Computed values

- BiO6SbSn (space group No. 149): r²SCAN modulus of rigidity (G) 66 GPa, E-modulus 172 GPa
- AlB8O3Sc6 (space group No. 164): r²SCAN modulus of rigidity (G) 134 GPa, E-modulus 327 GPa
- AuCl6Ge2Li (space group No. 148): r²SCAN modulus of rigidity (G) 4 GPa, E-modulus 10 GPa
- As2Ga2SZn (space group No. 44): r²SCAN modulus of rigidity (G) 43 GPa, E-modulus 107 GPa